DFT results

4H-SiC, (Cl(C) + P(Si)) complex, 4H polytype, charge state +1, point group Cs by DFT-r2SCAN → mean P–C distance (defect P to 3 C neighbours) 1.810 Å, net μ_spin 1 Bohr magnetons